DFT results

With GFN1-xTB (tight binding), we obtain for In3Ga4P7 (R3m) (-1.5% biaxial strain in the (0001) plane) an energy relative to the unstrained cell of 4.733 meV/atom and a mean in-plane stress, positive in tension of -2.162 GPa.